Simulation summary

crystal, space group, system, theory, magnetic moment [μB/atom]
(100) Pt2Ni surface, I4/mmm, 6.8 Å film, PBEsol, 0.46